Calculated properties

Na2CdSnSe4 [C2/m], (010) surface, 6.0 Å film | PBEsol | ⟨d_NN⟩ 2.648 Å | separation of the film's two opposite outermost atomic planes 4.461 Å | shortest interatomic distance 2.459 Å
tetragonal ordered Sc0.5In0.5N(1 1 0) [P4/mmm, no. 123], 6.8 Å film | PBEsol | ⟨d_NN⟩ 2.224 Å | separation of the film's two opposite outermost atomic planes 4.623 Å | shortest interatomic distance 2.167 Å
orthorhombic SnSe [Pnma, no. 62], ultrathin sheet, 4 layers | rev-vdW-DF2 | ⟨d_NN⟩ 2.762 Å | geometric thickness (center to center of the outermost atoms) 20.41 Å | avg. interlayer spacing 5.828 Å
rhombohedral TaScC2(11-20) [R-3m, no. 166], 6.3 Å film | PBEsol | ⟨d_NN⟩ 2.093 Å | separation of the film's two opposite outermost atomic planes 4.703 Å | shortest interatomic distance 2.029 Å
MgZnSe2 [R3m], (11-20) surface, 8.2 Å film | PBEsol | ⟨d_NN⟩ 2.434 Å | separation of the film's two opposite outermost atomic planes 6.719 Å | shortest interatomic distance 2.374 Å
WMoSe4 [Pmma], sheet, 4 layers | PBE+D3(BJ) | ⟨d_NN⟩ 2.530 Å | geometric thickness (center to center of the outermost atoms) 22.55 Å | avg. interlayer spacing 6.395 Å
orthorhombic NiGe(1 0 0) [Pnma, no. 62], 13.3 Å film | PBEsol | ⟨d_NN⟩ 2.337 Å | separation of the film's two opposite outermost atomic planes 12.54 Å | shortest interatomic distance 2.300 Å
cubic AgNaO(1 1 0) [F-43m, no. 216], 5.9 Å film | PBEsol | ⟨d_NN⟩ 2.141 Å | separation of the film's two opposite outermost atomic planes 4.378 Å | shortest interatomic distance 2.016 Å
monoclinic Bi5SbTe9 [Cm, no. 8], ultrathin sheet, 2 layers | PBE+D3(BJ) | ⟨d_NN⟩ 3.073 Å | geometric thickness (center to center of the outermost atoms) 17.75 Å | avg. interlayer spacing 10.17 Å
trigonal ordered Cd0.5Zn0.5S0.5Se0.5(11-20) [P3m1, no. 156], 8.2 Å film | PBE | ⟨d_NN⟩ 2.397 Å | separation of the film's two opposite outermost atomic planes 6.577 Å | shortest interatomic distance 2.270 Å
monoclinic ordered GeS0.5Te0.5(0 1 0) [Cm, no. 8], 6.1 Å film | PBE | ⟨d_NN⟩ 2.508 Å | separation of the film's two opposite outermost atomic planes 4.200 Å | shortest interatomic distance 2.213 Å
chalcopyrite InCuS2(1 1 0) [I-42d, no. 122], 9.9 Å film | PBE | ⟨d_NN⟩ 2.325 Å | separation of the film's two opposite outermost atomic planes 8.312 Å | shortest interatomic distance 2.214 Å